Computed values

When the band of the rock of CH2 bonded to C and two Ru (the 3rd highest in wavenumber of 3 such; one mode per cell) at the reacting site after the step Et* → CH2=CH2* + H* (earlier: Et is adsorbed alone) on bare Ru(0001) (1.0 nm² cell) is calculated with r2SCAN+rVV10 (remark: such values missed their lab check in r2SCAN+rVV10; the product may have lower forms), the harmonic normal-mode frequency is 697 1/cm and the harmonic frequency of the deuterated isotopologue (D replacing H) is 513 1/cm. We ran HSE06 at r2SCAN's lattice on a defect pair of C on the O site and Ga on the Hf site in ordered Hf0.5Zr0.5O2 (Pc) (polar orthorhombic phase, Hf and Zr in alternate (001) planes, charge +1, at a 4-fold site of O, C1 symmetry, local vibrational mode: the 2nd highest of 2, an asymmetric O-C-Zr stretch) (remark: its lab check passed, but had no case like this; may lie within the host's longitudinal optical band) and found that its mode frequency (harmonic) is 841 1/cm. When Li on Zn's site next to Li on Zn's site in zinc-blende ZnSe (F-43m) (charge 0, Cs symmetry, local vibrational mode: the 3rd highest of 4) is calculated with HSE06 at r2SCAN's lattice, the vibrational wavenumber in the harmonic approximation using a cell with 64 sites and a single k point is 426 1/cm. We ran r²SCAN on a defect pair of B on the Ga site and B on the Ga site in GaN (gallium mononitride) (charge +1, C1 symmetry, local vibrational mode: the 11th highest of 13 found about its light atoms, in a phonon gap) (remark: its lab check passed, but had no case like this; further local modes may be missing) and found that its mode frequency (harmonic) is 421 1/cm and its ω_harm (¹¹B → ¹⁰B at both defect B atoms) is 425 1/cm. When a defect pair of a B monovacancy and a H interstitial in cubic BN (boron nitride) (F-43m) (charge -1, C1 but nearly C3v symmetry, local vibrational mode: the 2nd highest of 2, a bend or wag of H across its bond to N) is calculated with HSE06 at r2SCAN's lattice (remark: may lie within the host's longitudinal optical band), the mode frequency (harmonic) is 1394 1/cm. We ran rev-vdW-DF2 on the band of the umbrella of CH3 bonded to Ir (one mode per cell) at the reacting site before the step Me* + H* → CH4 (earlier: CH4 dissociates at a bond to H) on clean (111) surface of iridium (slab model with a cell area of 1.0 nm²) (remark: such values missed their lab check in r2SCAN+rVV10) and found that its harmonic normal-mode frequency is 1170 1/cm. When the band of the symmetric Ta-C stretch of CH bonded to two C and two Ta (mixed with the skeletal bend at CH bonded to two C and two Ta; the higher in wavenumber of 2 such; one mode per cell) at the reacting site after the step RuCp2 → Ru(C5H5)* + C5H5* on clean (110) surface of tantalum (slab model with a cell area of 1.2 nm²) is calculated with PBEsol (remark: such values missed their lab check in r2SCAN+rVV10; the product may have lower forms), the harmonic normal-mode frequency is 400 1/cm. When the band of the Si-O stretch of OH bonded to Si (mixed with the motion of the slab's own bonds; the lower in wavenumber of 2 such; 3 modes per cell) on a-SiO2 terminated by OH at an areal density of 4.1 nm⁻² (slab model with a cell area of 1.5 nm²) is calculated with HSE06-D3(BJ) (remark: such values missed their lab check in r2SCAN+rVV10; one small patch, and a learned potential made the glass), the harmonic band position averaged over modes with intensities as weights is 937 1/cm. We ran PBEsol at r2SCAN's lattice on C on Al's site next to C on O's site in α-Al2O3 (R-3c) (charge 0, C1 symmetry, local vibrational mode: the highest of 3, shared by the defect's C and C) (remark: its lab check passed, but had no case like this) and found that its mode frequency (harmonic) is 1510 1/cm. When the band of the Si-O stretch of OH bonded to Si (mixed with the bend of OH bonded to Si; motion of the slab's own bonds; one mode per cell) at the reacting site after the step O-H* + Hf(NMe2)4 → O-Hf(NMe2)3* + HNMe2 on Si0.5Ge0.5(100), with OH on each dimer's Si and H on its Ge, on alternate sides of the row (slab model with a cell area of 1.2 nm²) is calculated with rev-vdW-DF2 (remark: one random arrangement of the alloy; the product may have lower forms), the harmonic normal-mode frequency is 769 1/cm. When a defect pair of F on the O site and N on the O site in tetragonal germanium(IV) oxide (charge 0, C2v symmetry, local vibrational mode: the 2nd highest of 2) is calculated with r²SCAN (remark: its lab check passed, but had no case like this; may lie within the host's longitudinal optical band), the mode frequency (harmonic) is 899 1/cm and the harmonic vibrational frequency with the defect's ¹⁴N replaced by ¹⁵N is 876 1/cm. When the band of the bend of SiH bonded to two Cl and Si (2 modes per cell) at the reacting site after the step SiHCl3(g) → SiHCl2* + Cl* (at two neighbouring top atoms (bare Si and bare Si)) on otherwise H-terminated Si(111) (slab model with a cell area of 1.2 nm²) is calculated with r2SCAN+rVV10 (remark: the product may have lower forms), the harmonic band position averaged over modes with intensities as weights is 770 1/cm and the harmonic frequency of the deuterated isotopologue (D replacing H) is 586 1/cm.